Simulation summary

Compound, Symmetry, Theory, Result
beta-niobium oxyphosphate, No. 14, r2SCAN shifted to the HSE06 gap, refractive index n (λ → ∞) 1.90; high-frequency dielectric constant 3.60; index of refraction at 589 nm 1.96; Δn(λ → ∞) 0.058; refractive-index anisotropy at 589 nm 0.068; V_d 20
Mg3Mo2O8(SeO3), No. 2, DFT-r2SCAN, stiffness matrix element C44 42.6 GPa; stiffness matrix element C55 51.5 GPa; stiffness matrix element C66 44.2 GPa; stiffness matrix element C14 3.3 GPa; stiffness matrix element C15 8.7 GPa; stiffness matrix element C16 -0.1 GPa
Sr2MgSnO5, No. 36, DFT-HSE06, calculated minimum vertical gap between the valence and conduction bands 3.95 eV; calculated band gap with SOC 3.79 eV; calculated smallest direct gap including spin–orbit coupling (SOC) 3.93 eV
NiPt2Au, P4/mmm, DFT-r2SCAN, mean atomic volume 15 Å³/atom
CuCo2(AsO4)2, No. 2, r2SCAN+U, G 38.0 GPa; modulus of elasticity in tension 98.6 GPa; Poisson ratio 0.30; calculated density 4.87 g/cm3; hydrostatic bulk modulus 70.7 GPa; A_U 1.5
Mg5Au2Ga, No. 55, DFT-r2SCAN, free-carrier plasma frequency 5.14 eV; Fermi velocity v_F (rms) 8.60 ×10⁵ m/s; product of resistivity and mean free path 16.9 ×10⁻¹⁶ Ω m²; lowest plasma frequency ω_p 4.77 eV; ħω_p (max) 5.47 eV; resistivity × MFP along the best axis 15.6 ×10⁻¹⁶ Ω m²
Tl2Ag2US4, No. 12, r2SCAN shifted to the HSE06 gap, index of refraction at 589 nm along a principal axis tilted 5° from a 2.76; principal refractive index at 589 nm (axis nearly normal to the ab plane) 2.96; b-axis refractive index at 589 nm 2.98
La3Pd4Ge2Si2, No. 71, DFT-r2SCAN, ρλ along the worst axis 29.8 ×10⁻¹⁶ Ω m²
Ba3Ag2, No. 139, r2SCAN+rVV10, E_f -0.2 eV per atom
Er2Pt, No. 62, DFT-r2SCAN, absorption cross section per unit volume of a small sphere in water from 400 to 700 nm 21 μm²/μm³; absorption cross section per unit volume of a small sphere in water from 700 to 1350 nm 7.7 μm²/μm³
CuAuBr4, No. 15, DFT-HSE06, calculated minimum vertical gap between the valence and conduction bands 0.90 eV; calculated band gap with SOC 0.82 eV; calculated smallest direct gap including spin–orbit coupling (SOC) 0.91 eV
FrICl6, No. 166, r2SCAN shifted to the HSE06 gap+SOC, refractive index perpendicular to the c axis at 589 nm 2.49; refractive index n in the crystallographic c direction at λ = 589 nm 2.56